{"compound": "4H-SiC", "space_group": "P63mc", "system": "Si on C's site next to a vacancy of C, 4H polytype, charge +1, spin 1/2, on the quasi-cubic site of C and the quasi-cubic site of C, about C1 symmetry, nucleus: C with 4 Si at 1.86 to 1.91 Å, 4.96 Å from the atom with the most spin", "method": "hybrid DFT (HSE06)", "¹³C hyperfine A-tensor eigenvalue closest to zero [MHz]": 23.2, "principal ¹³C hyperfine coupling constant of intermediate magnitude [MHz]": 23.4, "largest-magnitude principal component of the carbon-13 HFC tensor [MHz]": 36.3, "part of the ¹³C hyperfine constant a_iso due to core-electron spin polarization [MHz]": -4.30}
{"compound": "SeZn", "system": "Sn(Zn)", "method": "DFT (r2SCAN)", "nearest-neighbour Sn–Se distance, charge state +2 [Å]": 2.54, "displacement of Sn from the lattice site in charge state +2 [Å]": 0.03}
{"compound": "bare Cu(111) surface", "system": "C atom (bonded to 3 H and Si; one of 2 alike) of intact adsorbed SiMe2(NMe2)2, coverage 1.14 per nm²", "method": "r2SCAN ΔSCF on r2SCAN+rVV10 geometries", "remark": "not checked against measurements; the hole is probably overscreened in this small cell", "ΔBE(C 1s) vs. C bonded to 3 H and Si in Me2Si(NMe2)2(g) after adding Φ of the adsorbate-free surface [eV]": 0.00, "final-state (screening) part of the C 1s shift (relative to C bonded to 3 H and Si in gaseous SiMe2(NMe2)2, after adding the adsorbate-free surface's work function) [eV]": -1.90}
{"compound": "amorphous In-Ga-Zn-O (In:Ga:Zn = 1:3:6)", "system": "Zn atom (neighbours O at 1.94, 2.00, 2.01 and 2.11 Å; nearest metal Zn at 2.87 Å), defect-free, quenched sample 4", "method": "r2SCAN ΔSCF", "remark": "not checked against measurements; a learned potential made the glass", "Zn 2p BE shift vs. mean Zn BE of the defect-free film [eV]": 0.53}